{"compound": "bare Si(100), with buckled dimers (p(2×2))", "system": "surface Si atom (bonded to 3 Si, and to O of the adsorbate; 0.4 Å below the adsorbate-free surface's top heavy atom) beside intact adsorbed acetone, coverage 0.85 per nm²", "method": "r2SCAN+rVV10", "minimum bond distance r_min(Si–Si) [Å]": 2.34, "length of the longest silicon–silicon bond [Å]": 2.36, "length of the Si-O bond to the adsorbed species [Å]": 1.69}